Q: What does SCAN give for Al2Ag3Sr (P6/mmm)?
A: The N(E) within ~0.4 eV of E_F is 0.445 states/eV per atom.

Task: estimate the r2SCAN+SOC result for the neutral point defect Y_Al (next to 10 Al) in Al11RuY (P-1) (relative to the pure elements, supercell of 26 atoms) (remark: doubtful: it includes the strain energy of another functional's geometry).
Answer: formation energy E_f 0.95 eV

Task: estimate the r2SCAN+D3(BJ)+SOC result for a La4Ca3(101) slab (I4/mmm) (t_film = 3.7 Å) (remark: doubtful: it includes the strain energy of another functional's geometry).
Answer: surface energy γ 0.75 J/m²

Task: estimate the DFT-PBEsol result for CuAgLiPS4 (Aem2).
Answer: ΔH_mix relative to Ag2CuPS4 (Aem2) and Li2CuPS4 (Aem2) -2.185 meV/atom